La2NNiPt (P4/mmm, tetragonal); GGA-PBEsol; formation energy per atom -0.94 eV/atom
rhombohedral CNi3; MS-B86bl; formation energy per atom 0.13 eV/atom [experimental value: CNi3 (hexagonal, R-3c): formation enthalpy = 36 kJ/mol, or 0.0933 eV/atom (298 K)]
IrPdCuAl (F-43m); SCAN; formation energy per atom -0.57 eV/atom
V2S3Te (P3m1); rVV10; formation energy per atom -0.78 eV/atom
Rh2CuInB (P4/mmm); r²SCAN; formation energy per atom -0.32 eV/atom
IrRu (Pmmn); HSE; formation energy per atom 0.00 eV/atom
SiTe (Cmc2_1, orthorhombic); r2SCAN+rVV10; formation energy per atom -0.02 eV/atom
ZrAgGe2 (P4/nmm); r2SCAN+D3(BJ)+SOC; formation energy per atom -0.42 eV/atom
ScPt2Si2 (C2/m); r²SCAN; formation energy per atom -1.00 eV/atom
As2BrLaO4 (P4/mmm, tetragonal); r²SCAN; formation energy per atom -1.72 eV/atom
AsBa3Br3 (Pm-3m, cubic); optB88-vdW; formation energy per atom -2.27 eV/atom
Hf3Rh6Zn2Ga (Immm); vdW-DF-C09 (remark: doubtful: it includes the strain energy of another functional's geometry); formation energy per atom -0.88 eV/atom
Ba4Cu (Pm-3m, cubic); r2SCAN+D3(BJ)-ATM; formation energy per atom 0.06 eV/atom
YScIn2N4 (I-4m2); WC (remark: doubtful: it includes the strain energy of another functional's geometry); formation energy per atom -1.07 eV/atom
Hf3NiRu2 (P4/mmm, tetragonal); WC (remark: doubtful: it includes the strain energy of another functional's geometry); formation energy per atom -0.63 eV/atom
Br5IK2Th (Cm, monoclinic); PET-OMat-S+D3(BJ) (machine-learned potential); formation energy per atom -1.96 eV/atom
CdLaSi2 (P-3m1, trigonal); RPA@r2SCAN; formation energy per atom -0.32 eV/atom
CaO3Ta (R3c, rhombohedral); GGA-PBEsol; formation energy per atom -2.90 eV/atom
TiWZn4 (P4/mmm, tetragonal); MACE-MPA-0 (machine-learned potential) (remark: doubtful: it relaxed to a cell whose proportions differ from the given one's by over 8%); formation energy per atom 0.02 eV/atom
GaAlAsSb (Pmm2); OFR2; formation energy per atom -0.30 eV/atom
SrAlSi2 (P-3m1); HSE (remark: doubtful: it includes the strain energy of another functional's geometry); formation energy per atom -0.33 eV/atom
BaO4SnSr (Cmcm, orthorhombic); GGA-PBEsol; formation energy per atom -2.45 eV/atom
AlPd2V (Fm-3m, cubic); AM05 (remark: not the ground state); formation energy per atom -0.44 eV/atom
CaLuRh2 (P4/mmm, tetragonal); PET-OMat-S (machine-learned potential); formation energy per atom -0.68 eV/atom
GeSe2Sn (Cm, monoclinic); revTPSS (remark: doubtful: it includes the strain energy of another functional's geometry); formation energy per atom -0.27 eV/atom
AuCu4Sn (F-43m, cubic); GGA-PBEsol; formation energy per atom -0.01 eV/atom
F4Fr5H (I4/m, tetragonal); GGA-PBEsol; formation energy per atom -2.06 eV/atom
Pd2Ge (I4/mmm); DFT-LDA; formation energy per atom -0.47 eV/atom
CrMo2Pt8W (I4/mmm, tetragonal); MACE-MPA-0 (machine-learned potential); formation energy per atom -0.31 eV/atom
Ti4Zn3 (P6/mmm, hexagonal); r2SCAN+D3(BJ); formation energy per atom -0.21 eV/atom
Br2ClIn (P1, triclinic); rVV10; formation energy per atom -1.15 eV/atom
Ga3SbNAs3 (Amm2); DFT-LDA (remark: doubtful: it includes the strain energy of another functional's geometry); formation energy per atom 0.04 eV/atom